Simulation summary

the (1 0 0) As2Ni2Yb surface (space group P4/nmm) (no spin) was studied in DFT (r2SCAN), where its surface energy σ equals 0.94 J/m².
Within DFT (r2SCAN), the (1 0 1) Co2FeSi3 surface (space group Pnma) is found to have a surface energy σ of 2.18 J/m².
The (010) surface of LiAgCd2Ga2S6 (space group Pc) was studied in DFT (r2SCAN), where its surface energy σ equals 0.41 J/m².
The (0001) surface of BaBeGeO4 (space group P63) was studied in DFT (r2SCAN) (remark: may be polar), where its surface energy σ equals 1.08 J/m².
Within r2SCAN+rVV10, the (0 2 1) IrPr3Te4 surface (space group Cc) (remark: may be polar) is found to have a surface energy σ of 0.79 J/m².
the (1 1 0) Mg3Pt surface (space group Pm-3m) (another cut) was studied in DFT (r2SCAN), where its surface energy σ equals 1.14 J/m².
Within DFT (r2SCAN), the (110) surface of Sc2Ge2O7 (space group C2/c) is found to have a surface energy σ of 0.97 J/m².
Within r2SCAN+rVV10, the (1 0 3) BaMn2Sb2 surface (space group I4/mmm) is found to have a surface energy σ of 0.63 J/m².
the (1 1 0) Ge5S6 surface (space group F-43m) was studied in DFT (r2SCAN), where its surface energy σ equals 0.40 J/m².
the (1 0 0) La2Ru2Tm3 surface (space group P-1) was studied in DFT (r2SCAN), where its surface energy σ equals 0.95 J/m².
Within DFT (r2SCAN), the (1 0 1) Ga5Hg4KS6Se6 surface (space group P1) (another cut) is found to have a surface energy σ of 0.38 J/m².
the (01-12) Al16As31Ga15Ge2 surface (space group R3m) was studied in DFT (r2SCAN), where its surface energy σ equals 0.95 J/m².
the (1 0 0) Ac2N3Os surface (space group Immm) was studied in r2SCAN+rVV10, where its surface energy σ equals 1.40 J/m².
the (2 1 1) Ru2TaZr surface (space group Fm-3m) was studied in r2SCAN+rVV10, where its surface energy σ equals 2.57 J/m².
Within DFT (r2SCAN), the (10-14) surface of Hf2IrPdSnAs (space group R3m) (remark: may be polar) is found to have a surface energy σ of 1.87 J/m².
Within DFT (r2SCAN), the (1 1 -1) Cs4Cu2Ga2Li4S3Se5 surface (space group C2) (remark: may be polar) is found to have a surface energy σ of 0.38 J/m².
Within DFT (r2SCAN), the (10-14) Ca2MgPd13Si2 surface (space group R3m) is found to have a surface energy σ of 1.33 J/m².
Within DFT (r2SCAN), the (2 1 1) Ge13Os4Sm3 surface (space group Pm-3n) is found to have a surface energy σ of 1.33 J/m².
the (1 0 0) Ba14GdKO40Sc16 surface (space group Pm) was studied in DFT (r2SCAN), where its surface energy σ equals 1.05 J/m².
Within DFT (r2SCAN), the (11-20) Hf5Sn4 surface (space group P6_3/mcm) is found to have a surface energy σ of 1.47 J/m².
the (1 0 0) Al4CuNa3O8 surface (space group P1) was studied in DFT (r2SCAN), where its surface energy σ equals 1.37 J/m².
the (1 -1 0) Ag31AuF40Li8 surface (space group P1) was studied in DFT (r2SCAN), where its surface energy σ equals 0.47 J/m².
the (1 1 0) C2TaU surface (space group Pnma) was studied in DFT (r2SCAN), where its surface energy σ equals 2.51 J/m².
Within r2SCAN+U+rVV10, the (111) surface of Cu2Ge3O8 (space group C2/m) is found to have a surface energy σ of 1.05 J/m².